{"formula": "NaBO2", "sg": "Cmc21", "case": "-3% uniaxial strain along [010]", "xc": "DD-RSH-CAM", "theoretical Eg^dir [eV]": 9.303}
{"formula": "K6Zn3O", "sg": "C2/m", "case": "on the lattice of K6Hg3O", "xc": "GGA-PBEsol", "density of states N(E) averaged over approximately EF ± 0.2 eV [states/eV per atom]": 0.439}
{"formula": "Zr4MoPd", "sg": "P4/mmm", "xc": "r²SCAN+SOC", "theoretical energy gap [eV]": 0.00}
{"formula": "LaTe2", "sg": "C2/m", "case": "+0.75% uniaxial strain along [100]", "xc": "HSE06", "theoretical Eg^dir [eV]": 1.499}
{"formula": "B4AlSb3As2", "sg": "Imm2", "case": "uniaxial [001] strain of +1.5%", "xc": "PET-MAD-S 1.6 (machine-learned potential)", "remark": "without LO-TO splitting", "highest Γ-point phonon frequency [1/cm]": 628}
{"formula": "Ni2InSn", "sg": "P-6m2", "xc": "r²SCAN", "cell volume per atom [Å3/atom]": 17.1}
{"formula": "WO2", "sg": "Fm-3m", "case": "at 15 GPa", "xc": "MS2", "density of states N(E) averaged over approximately EF ± 0.2 eV [states/eV per atom]": 1.402, "avg. Fermi velocity vF [10⁵ m/s]": 2.100}
{"formula": "CaSbS2Br", "sg": "C2/m", "xc": "PBEsol+D3(BJ)", "remark": "doubtful: it includes the strain energy of another functional's geometry", "enthalpy of formation [eV per atom]": -1.36}